Ga3P2As in I-4m2, -2% biaxial strain in the (001) plane
functional: GFN1-xTB (tight binding)
volume: 22.5 Å³/atom

Zn3HgSe2Te2 in R3m, +2% uniaxial strain along [1-100]
functional: GGA-PBEsol
volume: 26.8 Å³/atom

MgCd5S4Se2 in Pmm2
functional: BEEF-vdW
volume: 27.3 Å³/atom

Cu3Rh in P-6m2
functional: r²SCAN
volume: 12.2 Å³/atom

WNbSSe3 in P3m1, at 4 GPa
functional: r²SCAN+rVV10
volume: 19.4 Å³/atom

HgCd2Mg2Te5 in Imm2, -1.6% biaxial strain in the (100) plane
functional: MACE-MPA-0 (machine-learned potential)
volume: 35.4 Å³/atom

RbLa2NaTe4 in P2/m
functional: MACE-MPA-0 (machine-learned potential)
volume: 39.4 Å³/atom

Mo4WTa in Cmmm, -3% biaxial strain in the (010) plane
functional: AM05
volume: 15.0 Å³/atom